Formula & Space group & System & Functional & Remark & Result \\
\hline
Ta substituting for Ga at the 180° domain wall on (10-10) in wurtzite GaN & - & the zigzag inversion boundary IDB*, charge +2, one defect per 99 Å² of wall, wall moving held flat & PBEsol on r2SCAN+rVV10 geometries & not checked against measurements & domain-wall motion barrier without the defect, for the same wall area 3.305 eV \\
gaseous NCO & - & name: the neutral radical of the isocyanato ligand & PBE0-D3(BJ)//ωB97X-D3(BJ) & not checked against measurements & ionization energy without geometry relaxation 12.02 eV; vertical EA 3.29 eV; anion vertical electron detachment energy (VEDE) 3.57 eV \\
AlPt & P2_13 & free-standing [100] nanowire (d = 0.55 nm), 8 atoms per repeat, as Al4Pt4 & PBEsol on rescaled r2SCAN geometries & partly reconstructed from the ideal cut & DOS at E_F 0.471 states/(eV atom) \\
amorphous TiO2 with 4.1 OH per nm² & - & reaction HfCl4 → HfCl4* (between the inhibitors) at a full inhibitor layer of 3-hexyne (bound by hexyne + H* → C6H11*; 2.7 per nm²), 1.46 nm² cell & rev-vdW-DF2//r2SCAN+rVV10 & not checked against measurements; one patch of a glass that a learned potential made & ΔE, separated reactants → adsorbed products -1.59 eV \\
the gas-phase dissociation MeNH2 → NHMe + H & - & parent molecule: methylamine & PBE0-D3(BJ)//ωB97X-D3(BJ) & not checked against measurements & BDE at 0 K 4.05 eV \\
an isolated pair of neutral Sn and Bi atoms & - & lowest electronic state found, relative to the separate atoms & scalar-relativistic CCSD(T) & not checked against measurements; lacks spin-orbit coupling, which matters here & potential energy of interaction with the atoms 2 Å apart 3.156 eV; potential energy of interaction with the atoms 2.2 Å apart -0.242 eV; potential energy of interaction with the atoms 2.4 Å apart -1.564 eV \\
production of O2CH⁻ plus Ru(O2CH) by dissociative attachment of a free electron to vapor-phase Ru(O2CH)2 & - & - & B2GP-PLYP-D3(BJ)//ωB97X-D3(BJ) & not checked against measurements & thermodynamic energy threshold E_thr at 0 K 0.97 eV \\
gas-phase reaction Mg(SiMe3)Cl → MgCl + SiMe3 & - & - & a collision-limit estimate on r2SCAN-D4//PBE0-D3(BJ) & not checked against measurements & log10(k∞,max/s⁻¹) at 200 °C -5.3; log10(k∞,max/s⁻¹) at 300 °C -1.2; log10(k∞,max/s⁻¹) at 400 °C 1.6 \\